crystal  case  functional  remark  s-orbital spin population in the atom's PAW sphere [electrons]  spin-up minus spin-down p occupancy of the atom's PAW sphere [electrons]
amorphous phase of In-Ga-Zn-O with 2:1:2 cation stoichiometry  O atom (neighbours Ga at 1.86 Å (which has 4 O), Zn at 2.11 Å (4 O), Zn at 2.30 Å (5 O), In at 2.39 Å (6 O); 2.46 Å from the defect) at interstitial H (charge 0; as H on metal; nearest metals Zn at 1.7 Å, Ga at 2.0 Å, In at 2.9 Å, In at 3.0 Å and Ga at 3.2 Å)  DFT (r2SCAN)  a learned potential made the glass; the structure isn't a minimum in HSE06; this form is never the stable one in HSE06  0.005  0.140